CaNiSi3 in I4mm by DFT (r2SCAN) => intensity reflection coefficient at 450 nm 55 %, intensity reflection coefficient at 550 nm 50 %, intensity reflection coefficient at 633 nm 50 %, intensity reflection coefficient at 650 nm 51 %
Ba2Mg12In5 in R-3m, No. 166 by DFT (r2SCAN) => volume-normalised absorption cross-section of a small spherical particle in water over 400–700 nm 12 μm²/μm³, volume-normalised absorption cross-section of a small spherical particle in water over 700–1350 nm 2.9 μm²/μm³
Sr3FeO4F in I4/mcm, No. 140 by r²SCAN+U => incompressibility 94 GPa
Sr2Ag3 in Immm, No. 71 by DFT (r2SCAN) => plasma energy ħω_p 4.26 eV, square root of the mean-square Fermi velocity 6.78 ×10⁵ m/s, product of electrical resistivity ρ and carrier mean free path λ 19.5 ×10⁻¹⁶ Ω m², plasma frequency along the direction where it is lowest 3.40 eV, maximum Drude plasma frequency 4.90 eV, resistivity–mean free path product along the best axis 14.7 ×10⁻¹⁶ Ω m²
Y5InAl2 in I4/mcm, No. 140 by DFT (r2SCAN) => DOS at EF 0.58 per eV per atom
CuScSnS3 in P21/m by DFT (r2SCAN) => E above hull 62 meV/atom, cohesive energy Ec 4.44 eV atom⁻¹, density 4.43 g cm⁻³, ΔEf with SOC -1.091 eV atom⁻¹
Dy3NiGaSe7 in P63, No. 173 by DFT (r2SCAN) => in-plane (ab) electron effective mass 6.6 m_e, c-axis electron effective mass 5.5 m_e
CaGe(BO3)2 in R-3 by DFT (r2SCAN) => C15 -22.2 GPa
Zr6RuPt in I4/mmm by DFT (r2SCAN) => Im ε_inter at ħω = 0.5 eV 93, Im ε_inter at ħω = 0.75 eV 65, Im ε_inter at ħω = 1 eV 40, Im ε_inter at ħω = 1.25 eV 33, Im ε_inter at ħω = 1.5 eV 30, Im ε_inter at ħω = 2 eV 26
C11H16BrClNOPt in P-1, No. 2 by r²SCAN+rVV10 => distance between the nearest hydrogen and carbon atoms 1.08 angstrom, distance between the nearest nitrogen and carbon atoms 1.33 angstrom, distance between the nearest carbon and oxygen atoms 1.36 angstrom, distance between the nearest carbon and bromine atoms 1.89 angstrom, distance between the nearest platinum and carbon atoms 2.01 angstrom, distance between the nearest platinum and chlorine atoms 2.37 angstrom
Pt3Ga7 in Im-3m by DFT (r2SCAN) => incompressibility 129 GPa
CuAlBr4 (copper(I) tetrabromoaluminate) in P-42c, No. 112 by r²SCAN+rVV10 => C11 25.4 GPa, C12 9.4 GPa, C13 17.2 GPa, C33 31.8 GPa, C44 16.0 GPa, C66 8.8 GPa
ordered Sn0.2Ge0.8Se in C2/m, No. 12 by DFT (r2SCAN) => volume-normalised absorption cross-section of a small spherical particle in water over 400–700 nm 6.8 μm²/μm³, volume-normalised absorption cross-section of a small spherical particle in water over 700–1350 nm 1.5 μm²/μm³
FeCoRuAl in F-43m, No. 216 by DFT (r2SCAN) => mean atomic volume 12 A^3/atom
C7H3Br2NO in P-1, No. 2 by r²SCAN+rVV10 => 2p orbital population per C atom (occupied states) 2.6, DOS-weighted average of E − E_VBM over occupied C 2p states -5.12 eV, 1s orbital population per H atom (occupied states) 0.6, DOS-weighted average of E − E_VBM over occupied H 1s states -6.50 eV, 2p orbital population per O atom (occupied states) 4.6, DOS-weighted average of E − E_VBM over occupied O 2p states -5.32 eV
RbCuScSe3 in P21/m, No. 11 by r²SCAN+rVV10 => EFG tensor eigenvalue Vzz for Rb -3.56 ×10²¹ V/m², rubidium electric field gradient (EFG) asymmetry parameter 0.69, magnitude of e²qQ/h at the Rb site 11.5 MHz, max. NQR freq. (Rb) 6.20 MHz, EFG tensor eigenvalue Vzz for Cu -4.71 ×10²¹ V/m², copper electric field gradient (EFG) asymmetry parameter 0.99